Calculated properties

HSE06 hybrid DFT gives TaNb2W3 (110) (No. 123) (d_slab = 6.8 Å) a DOS within ~0.2 eV of E_F of 0.719 states/eV per atom. HISS predicts that the (110) surface of TiCoNiZn (F-43m) (4.1 Å film) has a DOS within ~0.2 eV of E_F of 0.439 states/eV per atom. HSE06 hybrid DFT predicts that TaNbC (No. 156) has a DOS within ~0.2 eV of E_F of 0.203 states/eV per atom. HSE12s predicts that Zr4CoAg (110) (No. 123) (d_slab = 9.0 Å) has a DOS within ~0.2 eV of E_F of 0.663 states/eV per atom and a maximum spin magnetic moment on a single atom of 1.880 μB. HSE03 predicts that Sr4Ag (001) (No. 87) (d_slab = 8.1 Å) (remark: doubtful) has a DOS within ~0.2 eV of E_F of 0.878 states/eV per atom. r²SCAN+SOC predicts that Zr2Ru3PdSi3 (110) (No. 38) (d_slab = 7.1 Å) has a DOS within ~0.2 eV of E_F of 0.623 states/eV per atom. r²SCAN+SOC predicts that the (100) surface of Hf2TiN3 (P21/m) (16.2 Å film) has a DOS within ~0.2 eV of E_F of 0.391 states/eV per atom. rev-vdW-DF2 gives TaW3Si8 (001) (No. 12) (d_slab = 11.9 Å) a DOS within ~0.2 eV of E_F of 0.440 states/eV per atom. HSE06 hybrid DFT predicts that the (0001) surface of Sc4Ir3 (R-3m) (14.6 Å film) has a DOS within ~0.2 eV of E_F of 0.547 states/eV per atom. r2SCAN meta-GGA gives the (101) surface of MgY8S4 (I4/m) (7.3 Å film) a DOS within ~0.2 eV of E_F of 0.763 states/eV per atom. optB88-vdW predicts that L12 TiRh3 (111) (d_slab = 11.0 Å) has a DOS within ~0.2 eV of E_F of 1.023 states/eV per atom. DFT (PBEsol) predicts that NbAu4 (101) (No. 139) (d_slab = 8.6 Å) has a DOS within ~0.2 eV of E_F of 0.516 states/eV per atom.